First-principles data

Calculations on the (100) surface of PbSbS2Br (C2/m, #12) (6.8 Å thick film) with WC yield a valence band maximum below the vacuum level of 4.85 eV.
With r²SCAN+D3(BJ), we obtain for the (001) surface of rock-salt ScN (Fm-3m, #225) (6.8 Å thick film) a conduction band minimum below the vacuum level of 3.07 eV.
With AM05, we obtain for the (100) surface of In5N4As (Imm2, #44) (5.5 Å thick film) (remark: doubtful: it includes the strain energy of another functional's geometry) a surface energy σ of 1.01 J/m^2.
Calculations on the (110) surface of Fe2RuPb (Fm-3m) (6.5 Å film) with GGA-PBE yield a vacuum work function of 4.28 eV.
Calculations on antimony replacing silicon (Sb_{Si}) in TiSnSi2O8 (Immm, #71) (substitution level 1/6) with HSE yield a computed widest gap in the density of states around EF of 3.174 eV and a computed energy of the lowest unoccupied state relative to the highest occupied state of 0.000 eV.
Calculations on an isolated sheet of Janus SnSSe (3L) with PBEsol+D3(BJ)+SOC (remark: doubtful) yield a valence band maximum below the vacuum level of 6.21 eV.
With GGA-PBE, we obtain for CaAl2PbSi (P3m1, #156) a lattice parameter along the a axis of 4.345 Å, a c-axis length of 7.485 Å, a ρ of 4.470 g cm⁻³, an average nearest-neighbour interatomic distance of 2.701 Å and a minimum nearest-neighbour distance of 2.539 Å.
With PBEsol0, we obtain for gallium replacing platinum (Ga_{Pt}) in Na2PtO3 (Fddd, #70) (substitution level 1/4) a computed widest gap in the density of states around EF of 2.571 eV, a computed energy of the lowest unoccupied state relative to the highest occupied state of 0.735 eV and a maximum local spin moment of 0.265 μ_B.